Calculated properties

| crystal | case | functional | remark | result |
|---|---|---|---|---|
| otherwise bare Si<sub>0.5</sub>Ge<sub>0.5</sub>(001)-2×1 surface, biaxially strained by −2.0% to match the in-plane lattice of Si | reaction GaCH3* → Ga* + CH3* (decomposition of an adsorbed fragment; the group's CH3 moves to a surface Ge atom that is bonded to its site) bridging neighbouring atoms of two dimers in one row (Si and Si), 2.36 nm² supercell | r2SCAN+rVV10 | one random arrangement of the alloy; the reference surface relaxed to a lower form | C-Ge distance at the transition state (a bond that the reaction forms) 2.51 Å; Ga-C distance at the transition state (a bond that the reaction breaks) 2.17 Å; lower bound on the transition state's imaginary frequency 246 cm-1 |
| OH-saturated 4H-SiC(0001) surface, one OH per top Si | reaction O-H* + AlMe3 → O-AlMe2* + CH4 (first ligand exchange), cell area 0.98 nm² | HSE06-D3(BJ)//r2SCAN+rVV10 with a ωB97M-V cluster correction | r2SCAN+rVV10 missed its lab check on barriers; a lower path may exist; on the hexagonally stacked one of this polytype's two terraces | activation barrier (from the adsorbed state) 0.63 eV; transition-state energy (relative to the separated reactants) -0.17 eV; reverse barrier (from the adsorbed products) 2.44 eV; overall barrier (largest rise from any state to a later one, desorption included) 0.63 eV |
| amorphous InGaZnO<sub>4</sub> surface with 6.9 OH groups per nm² | band of the O-H stretch of OH bonded to Ga and In (one mode per cell) at the reacting site before the step O-H* + Si2Cl6 → O-Si(SiCl3)Cl2* + HCl (SiCl3 = trichlorosilyl), 1.2 nm² surface cell | DFT-PBEsol | one small patch, and a learned potential made the glass | mean length of the stretching bonds 0.975 Å |
| amorphous Ga-Zn oxide (Ga:Zn = 1:1) | O atom (bonded to 1 Ga and 2 Zn; 2.92 Å from the defect) at interstitial H (charge +1; as a hydroxyl; nearest metals Zn at 2.4 Å, Zn at 2.5 Å, Zn at 2.5 Å, Ga at 3.0 Å and Zn at 3.0 Å) | DFT-r2SCAN | not checked against measurements; a learned potential made the glass; without the cell's charged background, about 0.2 eV higher per unit of positive charge; with the core hole its sign may differ | initial-state O 1s binding-energy shift (relative to its element's mean in the defect-free film) -0.87 eV; initial-state O 1s binding-energy shift (relative to the same atom without the defect) 0.08 eV |
| the reaction N2H4* → NH2NH* + H* on Rh(211) precovered with 1.7 acac per nm² | 1.78 nm² cell, acac: acetylacetonate | rev-vdW-DF2 | this method missed its lab check on clean surfaces' barriers; any barrier to entering the layer is left out | energy of the transition state relative to the gas-phase reactant -0.97 eV |
| polar orthorhombic (Pca21) HfO2 with Se on 3.12% of the anion sites | stress-free, Hf32O62Se2 cell | r2SCAN+rVV10 | - | mean Born effective charge of Hf 5.21 e; mean Born effective charge of O -2.63 e; mean Born effective charge of Se -1.69 e |
| monoclinic Ga<sub>2</sub>O<sub>3</sub> | beryllium replacing gallium, tetrahedrally coordinated Ga site, charge state +1 | DFT-r2SCAN | - | distance from Be to O (the nearest O) 1.57 Å; stretching force constant between Be and O (the nearest O) 9.3 eV/Å²; distance from Be to O (the 2nd nearest O) 1.58 Å; stretching force constant between Be and O (the 2nd nearest O) 8.7 eV/Å²; distance from Be to O (the 3rd nearest O) 1.67 Å; stretching force constant between Be and O (the 3rd nearest O) 5.6 eV/Å² |
| Sb<sub>2</sub>Te<sub>3</sub> | Te recoil, tetradymite-type host, struck atom bonded to 6 Sb, 140-atom supercell, 0 K, lattice from r2SCAN+rVV10, kick about 3° from [10-10], 36° from a neighbour bond, straight-line path 1.9 Å from the Sb atom 2.6 Å ahead | r2SCAN molecular dynamics | not checked against measurements; an atom ends near the limit at which its site counts as vacant | threshold displacement energy (for a Frenkel pair, not necessarily of the struck atom) 10.4 eV |